At the r2SCAN+rVV10 level, the reaction SiHCl* → SiCl* + H* (decomposition of an adsorbed fragment; the group's H moves to a surface Si atom that is bonded to its site) bridging neighbouring atoms of two dimers in one row (Si and Si) on otherwise clean Si(001)-2×1 (2.36 nm² cell) (remark: a state with two lone dangling bonds may have a lower, spin-polarized form; its electronic state is in doubt) shows a length of the new H-Si bond in the product of 1.49 Å.